Within DFT (PBE), Mg3Li9Ge4 [Pmm2, orthorhombic] is found to have a theoretical density of 2.43 g/cm3, an atomisation energy per atom of 2.44 eV/atom and a DOS at the Fermi level of 0.23 per eV per atom.